Within DFT-r2SCAN, PbSi7C2Ge6 in Imm2 (uniaxial strain ε = +0.8% along [001]) is found to have a lowest optical-branch frequency at the BZ center (negative for an imaginary mode) of 35.32 cm^-1.